First-principles data

| formula | space group | case | theory | remark | result |
|---|---|---|---|---|---|
| non-crystalline InGaZnO4 | - | Ga atom (bonded to 4 O; 2.71 Å from the defect) at an O vacancy (charge +2; the missing O was bonded to 1 In and 2 Zn; nearest metals Zn at 2.0 Å, In at 2.2 Å, Zn at 2.4 Å, Ga at 2.7 Å and Ga at 2.7 Å) | r2SCAN | such values missed their lab check; a learned potential made the glass | ⁷¹Ga NMR quadrupolar coupling parameter C_Q 25.7 MHz; electric field gradient asymmetry parameter 0.45 |
| theta-aluminum(III) oxide | - | N on the O site, O site, CN = 3 (Al), d_avg = 1.83 Å, M = 0 μB (q = +3), 1 μB (q = +2) | r2SCAN | it has rearranged away from the named sites; the same atoms are lower as another defect; the carrier changes its orbital on the way; one vibration describes it poorly; one charge would lose its carrier to a band; such barriers missed their lab check, and real ones can be far lower | classical thermal barrier for hole capture from the 1D configuration-coordinate model, starting charge state +2 1.37 eV |
| polar o-phase (Pca21) Hf0.5Zr0.5O2 (001) film with 6 layers of metal ions and vacuum on both sides | - | polar axis along c, alternating Hf/Zr layers, uptake of 2 H2O per 26 Å² on each face, face polarity labels taken from the as-cut slab | r²SCAN+rVV10 | this method missed its lab check; the film left that phase as it relaxed, and what it became depends on the search; rough, as the bare film leaves this phase | total-energy change on adsorption per H2O added to the pristine slab (negative if stabilizing) -1.571 eV |
| polar orthorhombic (Pca21) ZrO2 with Pr on 6.25% of the cation sites and compensating vacancies on 1.56% of the O sites | - | zero stress, single Zr30Pr2O63 SQS, homogeneous polarization switching via Pbcm, O ions crossing the cation planes | HSE06 on r²SCAN+rVV10 geometries | not checked against measurements | ΔE_sw (switching barrier) 153.3 meV per formula unit |
| polar orthorhombic (Pca21) HfO2 with Be on 3.12% of the cation sites and compensating vacancies on 1.56% of the O sites | - | clamped to the polar phase's (111) plane at 0% biaxial strain, in its own lowest orientation, one quasi-random Hf31BeO63 cell | r2SCAN | not checked against measurements | ΔE relative to the polar Pca2_1 film 0.0 meV per formula unit |
| monoclinic zirconium(IV) oxide | - | Nb on the Zr site paired with Sc on the Zr site, charge -1, spin 1/2, about C1 symmetry, nucleus: Zr with 7 O at 2.06 to 2.27 Å, 3.32 Å from the atom with the most spin | PBEsol on HSE06 geometries | not checked against measurements | e²qQ/h (⁹¹Zr) -21.8 MHz |
| amorphous phase of In-Ga-Zn-O with 3:1:1 cation stoichiometry | - | In atom (bonded to 5 O and 1 H; to 6 O without the defect; 2.28 Å from the defect) at an O vacancy with one H 3.6 Å away (charge -1; as H on metal; the missing O was bonded to 3 In; the metals nearest to the vacant site are Ga at 1.7 Å, In at 1.7 Å, In at 2.3 Å, In at 3.1 Å and In at 3.1 Å) | LAK on r²SCAN geometries | such values missed their lab check, which had only other elements; a learned potential made the glass; it may ionize in a larger cell; metals trap two of the electrons, and in HSE06 such forms are almost never as stable as charge +1 | ¹¹⁵In nuclear quadrupole coupling constant (C_Q) -318 MHz |
| 4H-carborundum | - | Ge on the Si site paired with Mg on the Si site, hk configuration on Si sites, total magnetic moment 2 μ_B for q = 0 and 1 μ_B for q = -1 | r2SCAN | the pair isn't bound at some charges; such barriers missed their lab check, and real ones can be far lower | classical thermal barrier for hole capture from the 1D configuration-coordinate model, starting charge state -1 0.12 eV; Marcus hole-capture barrier, q = -1 0.07 eV |
| Co migration along the fcc Ir Σ11 (113)[1-10] symmetric tilt GB | - | - | PBEsol | the same calculation in r2SCAN missed its lab check | diffusion activation energy along [1-10], including any defect formation 3.08 eV; diffusion activation energy along [33-2], including any defect formation 4.13 eV; change in diffusion activation energy from bulk to boundary (direction of lowest activation energy) -1.28 eV; difference between grain-boundary and bulk activation energies plus segregation energy (lowest-barrier direction) -1.39 eV |
| reaction SiH3Cl* → SiH2Cl* + H* on Si-terminated PtSi(011) (axes b < a < c) precovered with 4.4 PF3 per nm² | - | periodic surface cell of 1.58 square nanometres | rev-vdW-DF2 | this method missed its lab check on clean surfaces' barriers; the layer has a lower arrangement that the search missed; counts from the reactant's rearranged layer; the search may have missed a lower arrangement of the layer; the clean surface was searched harder than the layer | E_TS(covered) − E_TS(clean), both relative to the gas phase -0.19 eV |
| Cl–H bond scission in HCl* to give Cl* and H* on Si-terminated tetragonal WSi2(112) in the presence of 12.1 preadsorbed F per nm² | - | periodic surface cell of 1.24 square nanometres | harmonic transition-state theory on optB88-vdW//rev-vdW-DF2 | the same calculation in rev-vdW-DF2 missed its lab check on clean surfaces' barriers; the surface itself rearranges; the layer rearranges into a higher form than its reference, and a lower one may exist; the layer has a lower arrangement that the search missed; the search may have missed a lower arrangement of the layer; may include a further rebuilding of the surface; the saddle is mainly another motion than the bond's breaking | log10 of the backward rate constant in site⁻¹ s⁻¹ at 300 °C and unit coverages -2.1 |
| wurtzite aluminium nitride | - | Sc on the Al site paired with Y on the Al site, charge -1, spin 1/2, about C1 symmetry, nucleus: Al with 4 N at 1.85 to 1.90 Å, 5.4 Å from the atom with the most spin | DD-PBE0 on HSE06 geometries | rough, as it's sensitive to the k-mesh; the isotropic part lacks core polarization | ²⁷Al Fermi contact coupling A_iso 16.3 MHz; axial part b of the aluminum-27 hyperfine interaction (A∥ = A_iso + 2b) 0.60 MHz |
| the gas-phase dissociative ionization e⁻ + WOCl4(thf) → WOCl3(thf) + Cl⁺ + 2 e⁻ | - | thf: tetrahydrofuran | ωB97M-V//ωB97X-D3(BJ) | not checked against measurements | 0 K thermochemical threshold energy 15.41 eV |
| aqueous [Ce(C2H3O2)2(OH)(H2O)3] | - | distorted dodecahedral, doublet, ligand bound by 4 carboxyl O; ligand, in any protonation state: acetate | B3LYP-D4/C-PCM with no outer waters | - | d_min(Ce–O_carboxyl) 2.550 Å; longest Ce–O(carboxyl) bond length 2.634 Å; d(Ce–OH) 2.265 Å; length of the shortest Ce–OH₂ bond 2.618 Å; longest Ce–OH2 bond length 2.635 Å |
| cubic MgO (magnesium monoxide) | Fm-3m, #225 | C on the O site, total magnetic moment 3 μB for q = +1 and 2 μB for q = 0 | r2SCAN | - | total mass-weighted distortion ΔQ (+1/0) 1.35 amu^½ Å; largest single-atom relaxation between charge states +1 and 0 0.08 Å |
| hexagonal GaN (gallium mononitride) | P6_3mc, #186 | N-site vacancy at the core of an a-type threading edge dislocation, Burgers vector 1/3⟨11-20⟩, line along [0001], glide plane (1-100), core structure: 8 ring, one defect per 10.4 Å of line | r2SCAN | - | distance of the lowest-energy site from the dislocation core centre, charge state +1 0.3 Å; excess Voronoi volume of its most stable site in the clean dislocation core, for charge state +1 4.4 % |
| the aqueous cleavage of the Si-O bond of Si(OH)F2-OSiH3 (a cluster model of SiO2) by water | - | no further explicit waters, etchant at 1 mol/L, associative path | r²SCAN-D4/SMD//B3LYP-D4 | this method missed its lab check | Δ‡G at 25 °C (greatest increase from the reactants or any preceding local minimum) 112.5 kJ/mol; decadic logarithm of the Eyring–Polanyi rate per bond in s⁻¹ at 25 °C in neat water -6.9 |
| W diffusion along the coincidence-site-lattice interface between Mo(110) and β-Si3N4(0001) | - | coincidence-site match of 15:2 surface cells, θ = 19.5°, Si3N4 strain 3.6%, 1.5% | r2SCAN | this method missed its lab check; an idealized interface | relative energy of substitutional W, referenced to the most stable W state there 0.00 eV; energy difference between the substitutional W–vacancy pair on Mo sites and the most stable state of W there 0.91 eV; interstitial or interstitialcy W defect energy, with the most stable W state there as zero 0.92 eV |
| F-Si(110) surface with each top Si atom singly terminated | - | etch step F2(g) → F (on the site's neighbour Si) + F (on the site's own Si), with the surface's Si-Si parted (the first reaction of F2 near the Si-Si back bond of (*Si)(*SiF)2SiF), lateral cell size: 1.25 nm² | HSE06-D3(BJ)//r²SCAN+rVV10 with a ωB97M-V cluster correction | not checked against measurements | reactant adsorption energy (negative if bound) -0.08 eV; reaction energy ΔE_r (product relative to isolated reactants) -7.08 eV |
| hexagonal Ta2AlC | P6_3/mmc, #194 | Cd diffusion by exchange with a vacancy, substitutional on the Al site, paired with V_Al | r2SCAN | - | Cd magnetic moment in the lowest-energy configuration 0 μB; ground-state relaxation volume 4.1 Å3; minimum Cd-Ta distance in the ground state 2.88 Å; minimum Cd-Al distance in the ground state 3.07 Å |
| LaF3(0001) | - | ligand transfer F* + AlCl(CH3)2 → Cl* + AlF(CH3)2, which hands Cl to a top La atom (originally bonded to 9 F; already with 2 Cl in place of as many F), in-plane supercell area: 1.33 nm2 | rev-vdW-DF2//r²SCAN+rVV10 | not checked against measurements | adsorption energy before reaction (negative if bound) -1.58 eV; ΔE_r from isolated reactants to desorbed products -0.31 eV; E(adsorbed products) − E(separated reactants) -1.97 eV; product desorption energy 1.66 eV |
| dissociation of adsorbed HF into adsorbed F and H on Al/Ru-terminated RuAl(110) | - | - | optB88-vdW//rev-vdW-DF2 | the same calculation in rev-vdW-DF2 missed its lab check | activation barrier relative to the adsorbed reactant 0.20 eV; E_a,app (from the gas-phase reactant) -0.08 eV |
| trigonal Ni2Al3 | P-3m1, #164 | La diffusion by exchange with a vacancy, substitutional on the Al site, paired with V_Al | r2SCAN | this method missed its lab check | extrinsic diffusion activation energy (fixed vacancy concentration) -0.22 eV |
| A-lanthanum sesquioxide | - | Si on the La site paired with a La monovacancy, charge -1, spin 1/2, about C1 symmetry, nucleus: La with 7 O at 2.26 to 2.93 Å, 2.51 Å from the atom with the most spin | PBEsol on HSE06 geometries | this charge is never the stable one | Voronoi atomic spin population ρ -0.004 electrons |
| As_Se-substituted γ-InSe (R3m) at an As fraction of 6.25% on the Se site, 1.1×10²¹ cm⁻³ | - | 3D bulk layered phase, charge-neutral ordered dopants, site bonded to 3 In, lower half of its layer along z, undoped r2SCAN+rVV10 cell, 3m dopant site, no spin-orbit | TASK on r²SCAN+rVV10 geometries | not checked against measurements; another form is close in energy, and other methods may prefer it | E_VBM − E_F 0.335 eV; depth of E_F below the CB edge 1.635 eV |
| adsorbed Mg2 cluster on the basal plane of monolayer 1T-HfS2 | - | lowest-energy isomer identified, without surface reaction | PBEsol | the same calculation in r2SCAN+rVV10 missed its lab check | binding energy per atom relative to isolated adatoms (positive = bound) -0.26 eV; adatom detachment energy (one atom, final state an isolated adatom) -0.53 eV; per-atom energy with the bulk metal as zero 0.23 eV; per-atom atomization energy of the supported cluster, to free atoms and the bare surface 1.49 eV |
| wurtzite beryllium monoxide | P6_3mc, #186 | O monovacancy, total magnetic moment 0 μB for q = 0 and 1 μB for q = -1 | r2SCAN | one charge is never the lowest (negative U); from an extrapolated curve; such values missed their lab check | structural relaxation energy of the q = -1 state from the atomic positions of the q = 0 state 1.46 eV; HR factor, q = -1, starting at the q = 0 geometry 17 |
| Si–O bond rupture in Si(OH)3-OH on reaction with HF in aqueous medium | - | 6 extra explicit H2O, [etchant] = 1 M, associative pathway | ωB97M-V/C-PCM//B3LYP-D4 | this method missed its lab check | Δ‡G at 25 °C (greatest increase from the reactants or any preceding local minimum) 62.9 kJ/mol; lg(k/s⁻¹) per bond from Eyring theory at 25 °C and c(etchant) = 1 mol/L 1.8 |
| amorphous In-Ga-Zn oxide (In:Ga:Zn = 1:1:4) | - | O atom (bonded to 1 Ga and 2 Zn; 3.65 Å from the defect) at an O vacancy holding two H (charge +2; as one H on metal and a hydroxyl; the missing O was bonded to 1 In, 1 Ga and 2 Zn; nearest metals Ga at 1.9 Å, Zn at 2.0 Å, In at 2.6 Å, Ga at 3.3 Å and Zn at 3.5 Å) | r2SCAN | such values missed their lab check; a learned potential made the glass; the structure isn't a minimum in HSE06 | ¹⁷O NMR quadrupolar coupling parameter C_Q 4.64 MHz; electric field gradient asymmetry parameter 0.48 |
| sixfold-coordinated site on the α-AlF3 (01-12) surface | - | reaction Al(PEt3)* + 3 F* → Al vacancy + AlF3(PEt3)(g) at a top Al atom (originally bonded to 6 F), in-plane supercell area: 1.92 nm2 | rev-vdW-DF2//r²SCAN+rVV10 | not checked against measurements; a state may be metastable | E_des(etch product) 4.93 eV |
| chlorine-terminated m-HfO2(-111) with a Cl surface density of 9.2 nm⁻² | - | reaction Hf(CF3COO)4* → Hf vacancy + Hf(CF3COO)4(g) at a top Hf atom (originally bonded to 4 O and 3 Cl), in-plane supercell area: 1.31 nm2 | RPBE//r²SCAN+rVV10 | not checked against measurements; includes the strain of a crowded layer; may include a rearrangement of the surface | E_des(etch product) -0.94 eV |
| glassy GeS2 | - | one HCl molecule, at one cell's bottleneck, in a ring of 12 Ge and 12 S atoms, centred 2.68 Å from the nearest atom of the undisturbed glass, closest contact H to S 2.26 Å | r²SCAN+rVV10 | not checked against measurements; a learned potential made the glass; for the intact gas, which may also react with the glass; the top is approximate, as no saddle converged | E_a for permeation (highest transition state on the easiest route through the glass vs. the free gas) 0.08 eV; diffusion barrier (highest point on the lowest-barrier path through the glass, relative to the lowest-energy site) 0.51 eV; change in the permeation barrier due to zero-point motion 0.04 eV |